cubic Si [Fd-3m, No. 227], interstitial Ag at the perfect 60° dislocation, Burgers vector 1/2⟨110⟩, line along ⟨110⟩, glide plane (111), core structure: glide set, with a 5/7 ring and its core atoms paired along the line, one defect per 15.4 Å of line; HSE06 on r2SCAN geometries (remark: the same calculation in r2SCAN missed its lab check); defect–dislocation binding energy at EF = EV + 0.23 eV, positive for attraction: 1.43 eV; defect–dislocation binding energy at EF = EV + 0.73 eV, positive for attraction: 1.43 eV
cubic Au [Fm-3m, No. 225], Al on Au's site at the 1/2⟨110⟩ 60° dislocation, b = 1/2⟨110⟩, line direction ⟨110⟩, slip plane (111), defect spacing of 8.7 Å along the line; DFT (PBEsol) (remark: the same calculation in r2SCAN missed its lab check in other metals); dislocation binding energy Eb (Eb > 0 means attraction): 0.17 eV
BAs [F-43m], In on B's site at the B core of the 30° Shockley partial, Burgers vector 1/6⟨112⟩, line along ⟨110⟩, glide plane (111), core structure: glide set, with its core atoms paired along the line, one defect per 13.5 Å of line; HSE06 on r2SCAN geometries (remark: the same calculation in r2SCAN missed its lab check in Si); defect–dislocation binding energy at EF = EV + 0.12 eV, positive for attraction: 1.14 eV; defect–dislocation binding energy at EF = EV + 1.16 eV, positive for attraction: 1.14 eV
cubic W [Im-3m, No. 229], Bi on W's site at the ⟨100⟩ edge dislocation, slip vector ⟨100⟩ on (011), line sense along ⟨011⟩, one defect per 8.9 Å of dislocation length; RPBE on PBEsol geometries (remark: the same calculation in r2SCAN missed its lab check); dislocation binding energy Eb (Eb > 0 means attraction): 3.20 eV
SiC [P63mc], interstitial B at the C core of the Frank partial of vacancy type, 4H polytype, Burgers vector 1/4[0001], line along ⟨11-20⟩, fault plane (0001), lowest core structure found, one defect per 12.3 Å of line; HSE06 on r2SCAN geometries (remark: the same calculation in r2SCAN missed its lab check in Si; the clean core has a lower form, which was corrected for; the core shifts or is rebuilt, so it depends on the defects' spacing); defect–dislocation binding energy at EF = EV + 0.74 eV, positive for attraction: 4.20 eV; defect–dislocation binding energy at EF = EV + 2.27 eV, positive for attraction: 6.15 eV
hexagonal GaN [P63mc, No. 186], Se on N's site at the threading edge (a-type) dislocation, Burgers vector 1/3⟨11-20⟩, line along [0001], glide plane (1-100), core structure: 5/7 ring, one defect per 10.4 Å of line; DFT (r2SCAN) (remark: this method missed its lab check in Si); defect–dislocation binding energy at EF = EV + 1.14 eV, positive for attraction: 2.25 eV; defect–dislocation binding energy at EF = EV + 1.99 eV, positive for attraction: 2.25 eV
AlSb [F-43m], interstitial Cu at the Sb core of the 30° Shockley partial, Burgers vector 1/6⟨112⟩, line along ⟨110⟩, glide plane (111), core structure: glide set, with its core atoms paired along the line, one defect per 17.5 Å of line; DFT (r2SCAN) (remark: this method missed its lab check in Si; the clean core has a lower form, which was corrected for; includes the potential of a charged line, which depends on the cell); defect–dislocation interaction energy at EF = Eg/2 above the VBM, attraction counted as positive, charge -1 at the core and +1 in bulk: 1.34 eV; dislocation binding energy of the defect with charge +1, positive if attractive: 0.04 eV; dislocation binding energy of the defect with charge -1, positive if attractive: 1.90 eV
cubic CdTe [F-43m, No. 216], interstitial Cu at the Te core of the 30° Shockley partial, Burgers vector 1/6⟨112⟩ on the (111) glide plane, line ∥ ⟨110⟩, lowest core energy found, defect spacing 18.5 Å along the line; DFT (r2SCAN) (remark: this method missed its lab check in Si; includes the potential of a charged line, which depends on the cell); dislocation binding energy of the defect with charge +1, positive if attractive: 1.20 eV
cubic GaAs [F-43m, No. 216], interstitial Li at the perfect screw dislocation, Burgers vector 1/2⟨110⟩, line along ⟨110⟩, core structure: glide set, reconstructed with a double period, one defect per 16.0 Å of line; DFT (r2SCAN) (remark: this method missed its lab check in Si); defect–dislocation binding energy at EF = EV + 0.14 eV, positive for attraction: 0.51 eV; defect–dislocation binding energy at EF = EV + 0.79 eV, positive for attraction: 1.19 eV
hexagonal Co [P63/mmc, No. 194], Ir on Co's site at the basal ⟨a⟩ edge dislocation, dislocation with 1/3⟨11-20⟩ Burgers vector on the (0001) slip plane, line parallel to ⟨1-100⟩, supercell length 8.7 Å per defect along the line; r2SCAN on RPBE geometries (remark: this method missed its lab check in other metals; this method wrongly puts fcc cobalt below hcp); dislocation binding energy Eb (Eb > 0 means attraction): 0.15 eV
GaSb [F-43m], Cd on Ga's site at the Ga core of the 30° Shockley partial, Burgers vector 1/6⟨112⟩, line along ⟨110⟩, glide plane (111), core structure: glide set, with its core atoms paired along the line, one defect per 17.3 Å of line; dielectric-dependent r2SCAN hybrid on r2SCAN geometries (remark: the same calculation in r2SCAN missed its lab check in Si; includes the potential of a charged line, which depends on the cell; an electronic state is unsure); dislocation binding energy of the defect with charge -1, positive if attractive: 0.18 eV
Zr [P63/mmc], Mo on Zr's site at the prismatic ⟨a⟩ edge dislocation, Burgers vector 1/3⟨11-20⟩, line along [0001], glide plane (1-100), one defect per 10.2 Å of line; r2SCAN on PBEsol geometries (remark: this method missed its lab check in other metals); dislocation binding energy Eb (Eb > 0 means attraction): 1.23 eV
cubic GaP [F-43m, No. 216], Cu on Ga's site at the Ga core of the 30° Shockley partial, Burgers vector 1/6⟨112⟩, line along ⟨110⟩, glide plane (111), core structure: glide set, with its core atoms paired along the line, one defect per 15.4 Å of line; dielectric-dependent r2SCAN hybrid on r2SCAN geometries (remark: the same calculation in r2SCAN missed its lab check in Si); defect–dislocation interaction energy at EF = Eg/2 above the VBM, attraction counted as positive, charge 0 at the core and -2 in bulk: 0.81 eV
InP [F-43m], O on P's site at the In core of the Lomer edge dislocation, Burgers vector 1/2⟨110⟩, line along ⟨110⟩, glide plane (001), core structure: 5/7 ring, one defect per 16.7 Å of line; dielectric-dependent r2SCAN hybrid on r2SCAN geometries (remark: the same calculation in r2SCAN missed its lab check in Si; includes the potential of a charged line, which depends on the cell; the crystal between the cell's cores is strongly sheared); dislocation binding energy of the defect with charge +1, positive if attractive: 1.70 eV
C [Fd-3m], interstitial C at the perfect 60° dislocation, Burgers vector 1/2⟨110⟩, line along ⟨110⟩, glide plane (111), core structure: glide set, with a 5/7 ring and its core atoms paired along the line, one defect per 10.1 Å of line; HSE06 on r2SCAN geometries (remark: the same calculation in r2SCAN missed its lab check in Si); defect–dislocation binding energy at EF = EV + 0.05 eV, positive for attraction: 7.89 eV; defect–dislocation binding energy at EF = EV + 4.3 eV, positive for attraction: 9.47 eV
cubic Ge [Fd-3m, No. 227], interstitial Pd at the 90° Shockley partial, Burgers vector 1/6⟨112⟩, line along ⟨110⟩, glide plane (111), core structure: glide set, with the double-period reconstruction, one defect per 16.1 Å of line; DFT (r2SCAN) (remark: this method missed its lab check in Si); defect–dislocation binding energy at EF = EV + 0.02 eV, positive for attraction: 0.87 eV; defect–dislocation binding energy at EF = EV + 0.24 eV, positive for attraction: 0.87 eV
cubic Nb [Im-3m, No. 229], Ru on Nb's site at the 1/2⟨111⟩ screw dislocation, b = 1/2⟨111⟩, ξ ∥ ⟨111⟩, defect repeated periodically every 8.5 Å along the line; DFT (PBEsol) (remark: the same calculation in r2SCAN missed its lab check in other metals; only the best place tried, as it's hardly bound or is repelled); dislocation binding energy Eb (Eb > 0 means attraction): -0.06 eV
cubic ZnS [F-43m, No. 216], P on S's site at the S core of the 30° Shockley partial, Burgers vector 1/6⟨112⟩, line along ⟨110⟩, glide plane (111), core structure: glide set, unreconstructed, one defect per 15.2 Å of line; DFT (r2SCAN) (remark: this method missed its lab check in Si; includes the potential of a charged line, which depends on the cell); defect–dislocation binding energy at EF = EV + 0.99 eV, positive for attraction: 1.41 eV; defect–dislocation binding energy at EF = EV + 2.47 eV, positive for attraction: -0.29 eV
hexagonal AlN [P63mc, No. 186], Sc on Al's site at the threading edge (a-type) dislocation, Burgers vector 1/3⟨11-20⟩, line along [0001], glide plane (1-100), core structure: 4 ring, one defect per 10.0 Å of line; dielectric-dependent r2SCAN hybrid on r2SCAN geometries (remark: the same calculation in r2SCAN missed its lab check in Si; the clean core has a lower form, which was corrected for); dislocation binding energy of the defect with charge 0, positive if attractive: 2.50 eV
cubic Rh [Fm-3m, No. 225], Hf on Rh's site at the 1/2⟨110⟩ edge dislocation, b = 1/2⟨110⟩, line direction ⟨112⟩, slip plane (111), defect spacing of 9.3 Å along the line; DFT (PBEsol) (remark: the same calculation in r2SCAN missed its lab check in other metals); dislocation binding energy Eb (Eb > 0 means attraction): 0.70 eV
cubic AlP [F-43m, No. 216], interstitial F at the P core of the 30° Shockley partial, Burgers vector 1/6⟨112⟩, line along ⟨110⟩, glide plane (111), core structure: glide set, with its core atoms paired along the line, one defect per 15.5 Å of line; HSE06 on r2SCAN geometries (remark: the same calculation in r2SCAN missed its lab check in Si; includes the potential of a charged line, which depends on the cell); dislocation binding energy of the defect with charge -1, positive if attractive: 1.34 eV
Ta [Im-3m], Nb on Ta's site at the 1/2⟨111⟩ edge dislocation, Burgers vector 1/2⟨111⟩, line along ⟨112⟩, glide plane (110), one defect per 8.0 Å of line; r2SCAN on PBEsol geometries (remark: this method missed its lab check); dislocation binding energy Eb (Eb > 0 means attraction): 0.06 eV
Ru [P63/mmc], Os on Ru's site at the basal ⟨a⟩ edge dislocation, Burgers vector 1/3⟨11-20⟩, line along ⟨1-100⟩, glide plane (0001), one defect per 9.3 Å of line; DFT (PBEsol) (remark: the same calculation in r2SCAN missed its lab check in other metals); dislocation binding energy Eb (Eb > 0 means attraction): 0.04 eV